First-principles data

[DFT-r2SCAN] hexagonal Au2 Cu1 Mg3 Y3(10-10) surface (P-62m), 6.5 Å thick: mean distance to the nearest neighbour = 2.818 Å, distance between the film's outermost nuclei = 4.961 Å, shortest distance between two atoms = 2.645 Å
[DFT-r2SCAN] tetragonal Ru5 Ta1 Ti4(110) surface (P4/mmm), 6.5 Å thick: mean distance to the nearest neighbour = 2.604 Å, distance between the film's outermost nuclei = 4.477 Å, shortest distance between two atoms = 2.529 Å
[DFT-HSE06] hexagonal C1 S1 Y2(11-20) surface (P63/mmc), 9.2 Å thick: mean distance to the nearest neighbour = 2.454 Å, distance between the film's outermost nuclei = 7.806 Å, shortest distance between two atoms = 2.297 Å
[DFT-r2SCAN] monoclinic Cr1 Ti1 V4(010) surface (C2/m), 8.3 Å thick: mean distance to the nearest neighbour = 2.415 Å, distance between the film's outermost nuclei = 6.237 Å, shortest distance between two atoms = 2.355 Å